Computed values

Within SCAN, a (110)-oriented tetragonal RbNaClI surface (P4mm) (t_film = 12.9 Å) is found to have an electron affinity χ of 1.54 eV.

Within GGA-PBEsol, tetragonal LaRu2P2 (I4/mmm) is found to have a DOS within ~0.4 eV of EF of 0.501 states/eV per atom.

Neutral In_i in triclinic InGa3P3As (P1) (supercell size: 32 atoms) was studied in r2SCAN meta-GGA, where its calculated widest DOS gap near the Fermi level EF equals 0.703 eV and its calculated energy of the lowest unoccupied state relative to the highest occupied state equals 0.000 eV.

Neutral Nb_Zr in rhombohedral ZrNbC2 (R-3m) (28-atom supercell, elemental reference states) was studied in PET-MAD-S 1.6 (machine-learned potential), where its formation energy equals 0.86 eV.